r2SCAN predicts that the Σ59 (553)[1-10] symmetric tilt grain boundary in rock-salt TiC (remark: not checked against measurements) has a work of separation from the relaxed surface energies of the pristine crystal of 7.38 J m-2 and a perfect-crystal cleavage energy for the planes of the boundary of 9.89 J m-2.